* baddeleyite (O$_{2}$Zr), C incorporated on the O sublattice next to Ge incorporated on the Zr sublattice, charge +1, spin 1/2, on the O site with 4 Zr at a mean 2.21 Å, about C1 symmetry, nucleus: Zr with 7 O at 2.02 to 2.33 Å, 3.24 Å from the atom with the most spin: PBEsol on HSE06 geometries (remark: this charge is never the stable one; the isotropic part is numerically unsure by about 3 MHz; the isotropic part lacks core polarization) ⁹¹Zr Fermi contact term A$_{iso}$ -9.13 MHz